According to Stillinger-Weber (force field), triclinic Cd8S2Te5Se (P1) has a polycrystalline shear modulus in the Voigt-Reuss-Hill approximation of 24.71 GPa, an E_VRH of 63.18 GPa, a maximum phonon frequency at Γ (simulation cell) of 340.9 cm^-1, an E_mix (ref. Cd4SSe3 and Cd4STe3, both Pmn21) of 4.383 meV atom⁻¹, a Poisson's ratio νH in the Hill approximation of 0.279 and a longitudinal sound velocity vl (polycrystalline) of 3.761 km/s.